At the r²SCAN+rVV10 level, the band of the rock of CH3 bonded to Si (the higher in wavenumber of 2 such; 2 modes per cell) at the reacting site after the step O-H* + SiMe2(NMe2)2 → O-SiMe2(NMe2)* + HNMe2 on α-cristobalite SiO$_2$(101) with a single-silanol density of 4.9 nm⁻² (1.6 nm² cell) (remark: not checked against measurements; the product may have lower forms) shows an out-of-plane IR intensity per cell of 25 km/mol.
At the PBEsol level, the band of the N-H stretch of weakly hydrogen-bonded NH bonded to three Al (the lower in wavenumber of 2 such; one mode per cell) at the reacting site after the step O-H* + MoO2Cl2 → O-MoO2Cl* + HCl on AlN(10-10), with one OH on each top Al and one H on each top N (0.9 nm² cell) (remark: not checked against measurements; the product may have lower forms; rough, from few k-points) shows an infrared intensity per cell, sum of the two in-plane polarizations of 120 km/mol.
According to r²SCAN+rVV10, the band of the symmetric Si-H stretch of SiH3 bonded to Ge (one mode per cell) at the reacting site after the step SiH4(g) → SiH3* + H* (at the two atoms of one dimer (bare Ge and bare Ge)) on otherwise H-terminated Si(001)-2×1 (2.4 nm² cell) (remark: not checked against measurements; the product may have lower forms) has an out-of-plane IR intensity per cell of 28 km/mol.
According to rev-vdW-DF2, the band of the rock of CH3 bonded to Si (mixed with the antisymmetric Si-C stretch of CH3 bonded to Si; the 2nd highest in wavenumber of 3 such; 2 modes per cell) at the reacting site after the step SiMe3(NMe2) → SiMe3* + NMe2* on Mo(110) with a (2×1) half-layer of O in threefold hollows (1.1 nm² cell) (remark: not checked against measurements; the product may have lower forms) has an out-of-plane IR intensity per cell of 6.4 km/mol.
At the PBEsol level, the band of the O-H stretch of OH bonded to Hf (one mode per cell) at the reacting site before the step O-H* + AlEt3 → O-AlEt2* + C2H6 on hydroxylated (-111) surface of monoclinic HfO$_2$ with 2.3 terminal OH/nm² and 2.3 bridging OH/nm² (1.3 nm² cell) (remark: not checked against measurements; rough, from few k-points) shows an infrared intensity per cell, sum of the two in-plane polarizations of 9.8 km/mol.
At the PBEsol level, the band of the bend of OH bonded to two Al (mixed with the bend of OH bonded to two Al and Mo; the highest in wavenumber of 7 such; one mode per cell) at the reacting site before the step O-H* + (O)2MoF4* → (O)3MoF3* + HF (earlier: MoF6 binds at O-H and loses F as HF, then the grafted group loses F as HF to another O-H) on OH-terminated α-Al$_2$O$_3$(0001) with 15.3 bridging OH nm⁻² (1.4 nm² cell) (remark: not checked against measurements; rough, from few k-points) shows an infrared intensity per cell, sum of the two in-plane polarizations of 250 km/mol.
According to PBEsol, the band of the wag of NH2 bonded to Si (one mode per cell) at the reacting site before the step N-Hf(NH2)(NMe2)2* + NH3 → N-Hf(NH2)2(NMe2)* + HNMe2 (earlier: Hf(NMe2)4 binds at N-H and loses NMe2 as HNMe2, then NH3 replaces the grafted group's NMe2 with NH2, releasing HNMe2) on β-Si3N4(0001) with 6.0 NH2 and 6.0 NH per nm² (1.5 nm² cell) (remark: not checked against measurements; less sure, as it couples to atoms that were held; rough, from few k-points) has an infrared intensity per cell, sum of the two in-plane polarizations of 100 km/mol.
At the r²SCAN+rVV10 level, the band of the rock of CH3 bonded to C (mixed with the twist of CH2 bonded to C and Ir; twist of CH2 bonded to C and Zn; the highest in wavenumber of 3 such; 2 modes per cell) at the reacting site after the step ZnEt2 → ZnEt* + Et* on bare Ir(111) (1.0 nm² cell) (remark: not checked against measurements; noisy force constants; the product may have lower forms) shows an out-of-plane IR intensity per cell of 0.0 km/mol.
According to PBEsol, the band of the bend of GeH bonded to Ge and two Si (2 modes per cell) at the reacting site before the step O-H* + SiMe3(NMe2) → O-SiMe3* + HNMe2 on Si$_{0.5}$Ge$_{0.5}$(100) with each dimer bearing OH at its Si end and H at its Ge end, on alternating sides from dimer to dimer along the row (1.2 nm² cell) (remark: not checked against measurements; one random arrangement of the alloy) has an out-of-plane IR intensity per cell of 0.4 km/mol.
According to PBEsol, the band of the antisymmetric deformation of CH3 bonded to N (the lower in wavenumber of 2 such; one mode per cell) at the reacting site after the step Ti(NMe2)4 → Ti(NMe2)3* + NMe2* on Ru(0001) with a (2×2) O adlayer at quarter-monolayer coverage in hcp hollows (1.0 nm² cell) (remark: not checked against measurements; the product may have lower forms) has an out-of-plane IR intensity per cell of 0.0 km/mol.
According to PBEsol, the band of the antisymmetric N-C stretch of CH3 bonded to N (mixed with the rock of CH3 bonded to N; one mode per cell) at the reacting site after the step SiMe3(NMe2) → SiMe3* + NMe2* on bare gold (111) substrate (1.2 nm² cell) (remark: not checked against measurements; the real surface's full reconstruction is left out; the product may have lower forms) has an out-of-plane IR intensity per cell of 0.0 km/mol.
At the rev-vdW-DF2 level, the band of the Rh-O stretch of O bonded to C and Rh (one mode per cell) at the reacting site after the step CoCp(CO)2 → Co(C5H5)(CO)* + CO* on bare rhodium (111) substrate (1.0 nm² cell) (remark: not checked against measurements; the product may have lower forms) shows an out-of-plane IR intensity per cell of 0.2 km/mol.
At the r²SCAN+rVV10 level, the band of the antisymmetric deformation of CH3 bonded to Si (6 modes per cell) at the reacting site after the step SiMe3(NMe2) → SiMe3* + NMe2* on bare GaN(10-10) (1.0 nm² cell) (remark: not checked against measurements; the product may have lower forms) shows an out-of-plane IR intensity per cell of 7.2 km/mol.
At the r²SCAN+rVV10 level, the band of the antisymmetric Mo-O stretch of O bonded to Mo (one mode per cell) at the reacting site after the step N-H* + MoO2Cl2 → N-MoO2Cl* + HCl on TiN(111) (1 ML NH on the next-layer N sites) (0.9 nm² cell) (remark: not checked against measurements; an idealized termination; the product may have lower forms) shows an out-of-plane IR intensity per cell of 0.0 km/mol.